Q: What does r2SCAN give for FeAlSi [No. 107] (partner: MgO(001), face: (1 1 0))?
A: The work of adhesion to the (001) face of MgO calculated with the r²SCAN meta-GGA is 0.33 J m-2.

Q: What does r2SCAN give for LiCu2Sn [No. 194] (partner: MgO(001), face: (1 0 1))?
A: The work of adhesion to the (001) face of MgO calculated with the r²SCAN meta-GGA is 0.57 J m-2 and the r2SCAN adhesion-to-cohesion ratio on the (001) surface of MgO is 0.26.

Task: estimate the r2SCAN result for Hf2ZnN [No. 63].
Answer: work of adhesion to the (001) face of MgO calculated with the r²SCAN meta-GGA 1.13 J m-2

Q: What does r2SCAN give for Hf5GaSn3 [P63/mcm]?
A: The work of adhesion to the (001) face of MgO calculated with the r²SCAN meta-GGA is 0.65 J m-2.